Computed values

Al2Cu [P21/m], (010) surface, 7.0 Å film / hybrid DFT (HSE06) / calculated energy band gap: 0.00 eV [experiment: bulk Al2Cu (Al2Cu type, I4/mcm): band gap = 0 eV (a metal, no gap)]